First-principles data

When the H-capped Ge(100)-(2×1) dimer surface, one H per dimer atom, after Cl substitution of 1.6 H per square nanometre (1.28 nm² surface cell) is calculated with RPBE//r2SCAN+rVV10 (remark: r2SCAN+rVV10 missed its lab check on level shifts), the shift of the vacuum level from the unmodified surface (against the potential deep in the slab) is 0.57 eV.
We ran r2SCAN+rVV10 on a restructured amorphous SiO2 surface bearing OH groups following uptake of 2.8 HF per nm² (1.45 nm² surface cell) (remark: a rebuilt layer, which a real surface needn't reach; one patch of a glass that a learned potential made) and found that its shift of the vacuum level from the unmodified surface (against the potential deep in the slab) is 0.49 eV.
When the initially bare (110) surface of rutile GeO2 after exchanging 1.9 oxygen atoms per square nanometer for 2 fluorine atoms apiece (1.07 nm² surface cell) is calculated with HSE06//r2SCAN+rVV10 (remark: sensitive to the slab's thickness), the shift of the vacuum level from the unmodified surface (against the potential deep in the slab) is 0.52 eV.
We ran HSE06//r2SCAN+rVV10 on β-Si3N4(10-10) with 4.5 NH2 and 4.5 NH per nm², after replacing 0.8 NH2 per nm² by Cl (1.32 nm² cell) and found that its shift of the vacuum level from the unmodified surface (against the potential deep in the slab) is 0.33 eV.
When a structurally rearranged, initially clean (001) face of monoclinic ZrO2 with 2.8 oxygen atoms per square nanometer each replaced by 2 F (1.07 nm² surface cell) is calculated with rev-vdW-DF2//r2SCAN+rVV10, the shift of the vacuum level from the unmodified surface (against the potential deep in the slab) is 0.04 eV.
We ran rev-vdW-DF2//r2SCAN+rVV10 on initially bare InP(110), after adsorbing 10.9 H per nm² (1.47 nm² cell) (remark: a rebuilt layer, which a real surface needn't reach; r2SCAN+rVV10 missed its lab check on level shifts) and found that its shift of the vacuum level from the unmodified surface (against the potential deep in the slab) is -0.65 eV.
When GaN(0001) with 75% of the surface Ga atoms terminated by NH2 and 25% by NH3, after replacement of 5.7 NH2/nm² with Br (1.05 nm² surface cell) is calculated with r2SCAN+rVV10 (remark: a rebuilt layer, which a real surface needn't reach; the polar slab has an unscreened field), the shift of the vacuum level from the unmodified surface (against the potential deep in the slab) is 1.80 eV.
When fluorinated m-HfO2 (001) surface, bridging F density 7.6 nm⁻², following replacement of 3.8 O nm⁻² at 2 F per O (1.05 nm² surface cell) is calculated with HSE06//r2SCAN+rVV10 (remark: the starting surface has a lower form), the shift of the vacuum level from the unmodified surface (against the potential deep in the slab) is 1.39 eV.
When initially bare rutile TiO2(110), after replacing 3.5 O per nm² by S (1.15 nm² surface cell) is calculated with RPBE//r2SCAN+rVV10 (remark: sensitive to the slab's thickness), the shift of the vacuum level from the unmodified surface (against the potential deep in the slab) is 0.41 eV.
When GaAs(110) slab, initially bare, with H surface coverage of 1.5 atoms per square nanometre (1.35 nm² surface cell) is calculated with r2SCAN+rVV10 (remark: this method missed its lab check on level shifts), the shift of the vacuum level from the unmodified surface (against the potential deep in the slab) is -0.04 eV.
We ran HSE06//r2SCAN+rVV10 on diamond (100) surface, initially bare with (2×1) symmetric dimers, with 19.8 × 10¹⁴ Cl atoms/cm² adsorbed (1.01 nm² surface cell) (remark: a rebuilt layer, which a real surface needn't reach; r2SCAN+rVV10 missed its lab check on level shifts; r2SCAN+rVV10's magnetism here may be an artefact) and found that its shift of the vacuum level from the unmodified surface (against the potential deep in the slab) is 0.27 eV.
We ran HSE06//r2SCAN+rVV10 on monolayer MoS2 with F_S substitutions at a density of 1.4 nm⁻² (1.40 nm² surface cell) and found that its shift of the vacuum level from the unmodified surface (against the potential deep in the slab) is 0.04 eV.
When initially bare amorphous InGaZnO4, after adsorbing 3.4 HCl per nm² (1.16 nm² cell) is calculated with r2SCAN+rVV10 (remark: a rebuilt layer, which a real surface needn't reach; one patch of a glass that a learned potential made), the shift of the vacuum level from the unmodified surface (against the potential deep in the slab) is -0.32 eV.
We ran RPBE//r2SCAN+rVV10 on a hydroxylated bixbyite Y2O3(111) slab with 3.1 OH_br per nm² plus 1.0 adsorbed HF per nm² (1.94 nm² surface cell) (remark: a rebuilt layer, which a real surface needn't reach) and found that its shift of the vacuum level from the unmodified surface (against the potential deep in the slab) is -0.10 eV.
We ran r2SCAN+rVV10 on HBr-covered tetragonal SrTiO3(001), TiO2-terminated, at 2.5 HBr per nm², starting from the bare surface (1.21 nm² surface cell) (remark: a rebuilt layer, which a real surface needn't reach) and found that its shift of the vacuum level from the unmodified surface (against the potential deep in the slab) is 1.08 eV.
We ran HSE06//r2SCAN+rVV10 on the clean p(2×2)-reconstructed Si(100) surface with asymmetric (buckled) dimers after uptake of 13.5 F atoms/nm² (1.18 nm² surface cell) (remark: a rebuilt layer, which a real surface needn't reach; r2SCAN+rVV10 missed its lab check on level shifts) and found that its shift of the vacuum level from the unmodified surface (against the potential deep in the slab) is 1.22 eV.
We ran HSE06//r2SCAN+rVV10 on initially bare α-MoO3(010), after adsorbing 7.0 HF per nm² (1.29 nm² cell) (remark: a rebuilt layer, which a real surface needn't reach; the slab may be too thin) and found that its shift of the vacuum level from the unmodified surface (against the potential deep in the slab) is -0.51 eV.
We ran RPBE//r2SCAN+rVV10 on initially bare α-Al2O3(1-102) with 1.6 × 10¹⁴ O atoms/cm² each replaced by 2 Cl (1.22 nm² surface cell) (remark: a rebuilt layer, which a real surface needn't reach) and found that its shift of the vacuum level from the unmodified surface (against the potential deep in the slab) is 0.98 eV.